Calculated properties

compound & case & method & remark & result \\
\hline
amorphous SiO2 surface with an OH density of 4.1 nm⁻² & reaction [C6H5O]* + Ru(EtCp)2 → EtCp* + [C6H5O]Ru(EtCp) (Ru(EtCp)2 = bis(ethylcyclopentadienyl)ruthenium) at a full inhibitor layer of phenol (bound by phenol + OH* → C6H5O* + H2O; 4.1 per nm²), less one molecule per cell,, 1.45 nm² cell & optB88-vdW//r2SCAN+rVV10 & not checked against measurements; from a constrained structure, not a true saddle; one patch of a glass that a learned potential made; the slab has a lower form & energy of the transition state with respect to the separated reactants 3.36 eV; reaction barrier from the adsorbed state 4.50 eV \\
amorphous HfO2 surface with an OH density of 6.7 nm⁻² & reaction [C6H6N]* + GaMe3 → Me* + [C6H6N]GaMe2 (GaMe3 = trimethylgallium) at a full inhibitor layer of aniline (bound by aniline + OH* → C6H6N* + H2O; 4.2 per nm²), less one molecule per cell,, 1.19 nm² cell, gas at 10 Pa & transition-state theory on HSE06-D3(BJ)//r2SCAN+rVV10 & not checked against measurements; from a constrained structure, not a true saddle; one patch of a glass that a learned potential made; the products lie above the transition state; with estimated vibrations & log k (base 10, k in s⁻¹) for the surface reaction from the adsorbed state at 250 °C -3.7 \\
native oxide of Co metal (wurtzite CoO(0001) model, 5.7 bridging OH groups per nm²) & Hf(NO3)4 adsorbed, 1.40 nm² cell, gas at 10 Pa & transition-state theory on rev-vdW-DF2//r2SCAN+rVV10 & not checked against measurements; includes a rearrangement of the surface; the adsorbed molecule has a nearly broken bond; this method nearly closes the oxide's gap & log10 of the fractional coverage of physisorbed or chemisorbed intact molecules in equilibrium with the gas at 250 °C, not counting reactions 0.0 \\
clean (110) surface of tungsten & reaction Ta(NtBu)(NMe2)3 → C10H26N4Ta* + H* (by C-H scission; Ta(NtBu)(NMe2)3 = (tert-butylimido)tris(dimethylamido)tantalum) at a full inhibitor layer of aniline (bound by aniline → C6H6N* + ½ H2; 2.7 per nm²), less one molecule per cell,, 1.48 nm² cell & optB88-vdW//r2SCAN+rVV10 & not checked against measurements & energy of the transition state with respect to the separated reactants -0.49 eV; transition-state destabilization by the inhibitor (positive if raised), inhibited minus uninhibited surface at their respective best sites 2.78 eV; reaction energy with the products still adsorbed, referenced to the separated reactants -1.27 eV \\
Ru(0001), with a quarter layer of O in hcp hollows (2×2) & reaction HfCp(NMe2)3 → C11H22HfN3* + H* (by C-H scission, on the surface's metal atoms; HfCp(NMe2)3 = (cyclopentadienyl)tris(dimethylamido)hafnium), 1.01 nm² cell & r2SCAN+rVV10 & this method missed its lab check on barriers; crowded by its periodic images; the adsorbed molecule has a nearly broken bond & reaction barrier from the adsorbed state 0.49 eV \\
clean TiN(100) & MoO2Cl2 adsorbed on a full inhibitor layer of 2,2,6,6-tetramethyl-3,5-heptanedione (enol) (bound by Hthd → C11H19O2* + ½ H2; 1.7 per nm²), 1.78 nm² cell & r2SCAN+rVV10 & not checked against measurements; it binds more strongly between the inhibitors; its electronic state is in doubt; the adsorbed precursor is ionized, so this holds only at about one per cell & molecular adsorption energy, E(surface + molecule) − E(surface) − E(molecule) -1.53 eV \\
clean (111) surface of copper & reaction [C5H7O2]* + Ru(PhEt)(Et-chd) → [C5H7O2]Ru(PhEt)* + Et-chd (Ru(PhEt)(Et-chd) = (1-ethyl-1,4-cyclohexadiene)(ethylbenzene)ruthenium) at a full inhibitor layer of acetylacetone (enol) (bound by Hacac → C5H7O2* + ½ H2; 2.7 per nm²), 1.48 nm² cell, gas at 10 Pa & transition-state theory on rev-vdW-DF2//r2SCAN+rVV10 & not checked against measurements; from a constrained structure, not a true saddle; the true top may be higher; with estimated vibrations & activation energy for reaction out of the adsorbed state from the Arrhenius equation at 250 °C 1.79 eV; log k (base 10, k in s⁻¹) for the surface reaction from the adsorbed state at 250 °C -1.3; log10 of the reaction probability per surface collision at 250 °C -15.2 \\
amorphous WO3 with 4.1 OH per nm² (a model of tungsten's native oxide), carrying the product of O-H* + Ru(C6H6)(chd) → O-Ru(C6H6)(chd·H)* & reaction Ru(C6H6)(chd·H)* + H2 → Ru(chd·H)(H2)* + C6H6 (with the co-reactant's H-H bond parted), 1.46 nm² cell & rev-vdW-DF2//r2SCAN+rVV10 & not checked against measurements; one patch of a glass that a learned potential made & energy of the separated products relative to the separated reactants 0.15 eV \\
amorphous MoO3 with 4.1 OH per nm² (a model of molybdenum's native oxide) & reaction C4H10O3P* + H2O → BuPO3H2 + OH* at a full inhibitor layer of butylphosphonic acid (bound by BuPO3H2 + OH* → PC4H10O3* + H2O; 3.4 per nm²), 1.46 nm² cell, gas at 10 Pa & transition-state theory on r2SCAN+rVV10 & this method missed its lab check on layers' densities and losses; from a constrained structure, not a true saddle; one patch of a glass that a learned potential made; with estimated vibrations & activation energy for reaction out of the adsorbed state from the Arrhenius equation at 250 °C 1.38 eV; log10(A / s⁻¹) for the reaction from the adsorbed state at 250 °C 14.2; log k (base 10, k in s⁻¹) for the surface reaction from the adsorbed state at 250 °C 0.9; log10 of the reaction probability per surface collision at 250 °C -11.2 \\
amorphous InGaZnO4 with 6.9 OH per nm² & reaction Hf(OtBu)4 → Hf(OtBu)3* + OtBu* (with one of the surface's OH pulled off it and onto the Hf in the product's settled form; Hf(OtBu)4 = tetrakis(tert-butoxo)hafnium), 2.33 nm² cell, gas at 10 Pa & transition-state theory on optB88-vdW//r2SCAN+rVV10 & r2SCAN+rVV10 missed its lab check on sticking probabilities; a lower path may exist; includes a rearrangement of the surface; one patch of a glass that a learned potential made; the adsorbed molecule has a nearly broken bond; the product can fall back, so it assumes a further step that takes 1 s; the slab has a lower form; with estimated vibrations & log10(r_net / s⁻¹) per site at 150 °C, competing reactions neglected -11.5; log10(r_net / s⁻¹) per site at 250 °C, competing reactions neglected -9.6; log10(r_net / s⁻¹) per site at 350 °C, competing reactions neglected -8.2; log10(r_net / s⁻¹) per site at 450 °C, competing reactions neglected -7.4 \\
hydroxylated monoclinic ZrO2(-111) with 4.5 bridging OH nm⁻² & reaction Ru(acac)2(CO)2 → Ru(acac)(CO)2* + acac* (Ru(acac)2(CO)2 = bis(acetylacetonato)dicarbonylruthenium), 1.33 nm² cell, gas at 10 Pa & transition-state theory on r2SCAN+rVV10 & this method missed its lab check on sticking probabilities; a higher saddle may lie on the way & log10(k_rev/s⁻¹) at 250 °C -0.8 \\
amorphous Si3N4 with 4.3 NH2 and 4.3 NH per nm², carrying the product of RuCpEt(CO)2 → RuC9H10O2* (with new covalent bonds) & reaction Ru(C5H5)Et(CO)2* + H2 → RuH(C5H5)(CO)2* + C2H6, 1.16 nm² cell & ωB97M-V//r2SCAN+rVV10 & not checked against measurements; its edge-sharing tetrahedra may be unusually reactive; one patch of a glass that a learned potential made; the reference surface relaxed to a lower form; the slab has a lower form & reaction energy with the products still adsorbed, referenced to the separated reactants 1.43 eV; energy of the separated products relative to the separated reactants 2.04 eV; net reaction energy with reactants and products at infinite separation and the surface annealed -0.89 eV; product desorption energy 0.61 eV \\